Computed values

1. Si–O bond scission in aqueous SiF3-OSi(OH)3, a molecular model of SiO2, by H2O with the aid of H2SO4, explicit solvation by 3 extra waters, 1 molar etchant in preassociated form, associative channel: r²SCAN-D4/SMD//B3LYP-D4 (remark: this method missed its lab check) free energy of the pre-reaction complex with respect to the isolated reactants at 25 °C 9.5 kJ mol⁻¹, Gibbs free energy at 25 °C of adduct intermediate Int1 referenced to the infinitely separated reactants 21.6 kJ mol⁻¹, ΔG‡ of TS2 (2 H transfers) measured from the separated reactants at 25 °C 44.7 kJ mol⁻¹, Gibbs free energy change from the separated reactants to the second intermediate, an adduct, at 25 °C 26.0 kJ mol⁻¹, G(TS3, H transfer) − G(isolated reactants) at 25 °C 32.1 kJ mol⁻¹, G_rel of the 3rd intermediate (adduct, T = 25 °C, zero at isolated reactants) 27.2 kJ mol⁻¹
2. Zr–N bond cleavage in Zr(OH)3-NHZr(OH)3 (a cluster model of an oxidized zirconium nitride surface) by HF2⁻ in aqueous solution, 3 additional explicit water molecules, 1 M etchant, pathway in which the metal first binds the incoming group: PBE0-D3(BJ)/SMD//B3LYP-D4 (remark: this method missed its lab check; includes the metal's uptake of water; the metal may hold too few waters; forms with a further bridge, which can be much lower, were left out) free energy of the pre-reaction complex with respect to the isolated reactants at 25 °C -87.9 kJ mol⁻¹, ΔG‡(TS1) vs. separated reactants (Zr–F formation, 25 °C) -73.9 kJ mol⁻¹, free energy of intermediate 1 (bond not yet cleaved, new ligand other than water bound to the metal) at 25 °C with respect to the separated reactants -135.6 kJ mol⁻¹, ΔG of TS2 vs. separated reactants (Zr–F formation, 25 °C) -111.2 kJ mol⁻¹, Gibbs energy of the 2nd intermediate with respect to the infinitely separated reactants at 25 °C (bond retained, new group other than water coordinated to the metal) -178.1 kJ mol⁻¹, free energy of the product complex with respect to the isolated reactants at 25 °C -191.8 kJ mol⁻¹
3. aqueous cleavage of the Ga-O bond of Ga(OH)2(H2O)-OZn(OH)(H2O)2 (a cluster model of an oxide of In, Ga, Zn or Sn, such as IGZO or ITO) by oxalic acid, 3 additional explicit water molecules, 1 M etchant, pathway in which the metal first binds the incoming group: PBE0-D3(BJ)/SMD//B3LYP-D4 (remark: this method missed its lab check; includes the metal's uptake of water; the metal may hold too few waters; forms with a further bridge, which can be much lower, were left out) free energy of the pre-reaction complex with respect to the isolated reactants at 25 °C -49.8 kJ mol⁻¹, free energy of intermediate 1 (bond not yet cleaved, new ligand other than water bound to the metal) at 25 °C with respect to the separated reactants -54.3 kJ mol⁻¹, Gibbs energy of the 2nd intermediate with respect to the infinitely separated reactants at 25 °C (bond retained, new group other than water coordinated to the metal) -71.4 kJ mol⁻¹, third-intermediate free energy relative to infinitely separated reactants (non-water ligand added to the metal, bond still intact, T = 25 °C) -47.5 kJ mol⁻¹, free energy of the product complex with respect to the isolated reactants at 25 °C -55.0 kJ mol⁻¹
4. aqueous cleavage of the Si-H bond of SiH(SiH3)2-H (a cluster model of silicon) by water (helped by F⁻), 3 extra explicit H2O, [etchant] = 1 M, associative pathway: PBE0-D3(BJ)/SMD//B3LYP-D4 (remark: this method missed its lab check) free energy of the pre-reaction complex with respect to the isolated reactants at 25 °C 32.8 kJ mol⁻¹, free energy of activation from the separated reactants to the first transition state at 25 °C (Si–O bond formation with 2 hydrogen transfers) 94.1 kJ mol⁻¹, Gibbs free energy change for forming the intermediate adduct from the separated reactants at 25 °C 95.2 kJ mol⁻¹, free-energy change at 25 °C on going from the separated reactants to the second transition state (in which Si–H breaks and 2 H transfers occur) 103.5 kJ mol⁻¹, free energy of the product complex with respect to the isolated reactants at 25 °C -17.2 kJ mol⁻¹
5. Si-N bond scission by aqueous HF in SiF3-N(SiH3)2 (a model cluster for Si3N4), 3 extra explicit H2O, [etchant] = 1 M, associative pathway: ωB97M-V/C-PCM//B3LYP-D4 (remark: this method missed its lab check) free energy of the pre-reaction complex with respect to the isolated reactants at 25 °C 32.9 kJ mol⁻¹, free energy of activation from the separated reactants to the first transition state at 25 °C (Si–F bond formation with 2 hydrogen transfers) 44.6 kJ mol⁻¹, Gibbs free energy at 25 °C of adduct intermediate Int1 referenced to the infinitely separated reactants 19.3 kJ mol⁻¹, ΔG(separated reactants → TS2) at 25 °C (H transfer) 33.6 kJ mol⁻¹, Gibbs free energy change from the separated reactants to the second intermediate, an adduct, at 25 °C 4.3 kJ mol⁻¹, Gibbs energy of the third activated complex (Si-O bond forming) minus the summed Gibbs energies of the individual reactants at 25 °C 17.7 kJ mol⁻¹
6. aqueous Si(OH)3-OSiF3 + HF + H3O⁺ reaction (Si–O cleavage, SiO2 cluster model), explicit solvation by 3 extra waters, 1 molar etchant in preassociated form, associative channel: LC-ωPBE-D3(BJ)/SMD//B3LYP-D4 (remark: this method missed its lab check) free energy of the pre-reaction complex with respect to the isolated reactants at 25 °C 29.8 kJ mol⁻¹, G_rel of the Si–F bond-forming, H-transfer transition state TS1 (25 °C, zero at separated reactants) 51.7 kJ mol⁻¹, Gibbs free energy change for forming the intermediate adduct from the separated reactants at 25 °C 23.6 kJ mol⁻¹, ΔG(TS2, Si–O cleavage + H transfer) vs. separated reactants at 25 °C 42.8 kJ mol⁻¹, free energy of the product complex with respect to the isolated reactants at 25 °C 20.1 kJ mol⁻¹
7. In–P bond scission in aqueous In(OH)2(H2O)-PH2, a molecular model of InP, by H2O with the aid of NH3, 3 additional explicit water molecules, 1 M etchant, hydrolysis: r²SCAN-D4/SMD//B3LYP-D4 (remark: this method missed its lab check; includes the metal's uptake of water; the metal may hold too few waters) free energy of the pre-reaction complex with respect to the isolated reactants at 25 °C -22.7 kJ mol⁻¹, Gibbs free energy change from the isolated reactants to the first transition state, which involves hydrogen transfer, at 25 °C 57.1 kJ mol⁻¹, free energy of the intermediate with respect to the isolated reactants at 25 °C (bond unbroken, no new group on the metal center except water) 18.3 kJ mol⁻¹, free energy of the product complex with respect to the isolated reactants at 25 °C 15.8 kJ mol⁻¹
8. cleavage of the Si–N bond by aqueous F⁻ in the Si(CH3)(NH2)2-NHSiH3 cluster model of SiCN, 3 extra explicit H2O, [etchant] = 1 M, associative pathway: r²SCAN-D4/SMD//B3LYP-D4 (remark: this method missed its lab check) free energy of the pre-reaction complex with respect to the isolated reactants at 25 °C 18.2 kJ mol⁻¹, ΔG‡(TS1) vs. separated reactants (Si–F formation, 25 °C) 64.9 kJ mol⁻¹, Gibbs free energy at 25 °C of adduct intermediate Int1 referenced to the infinitely separated reactants 48.6 kJ mol⁻¹, ΔG(separated reactants → TS2) at 25 °C (H transfer) 73.4 kJ mol⁻¹, Gibbs free energy change from the separated reactants to the second intermediate, an adduct, at 25 °C 71.5 kJ mol⁻¹, free energy of the product complex with respect to the isolated reactants at 25 °C 47.2 kJ mol⁻¹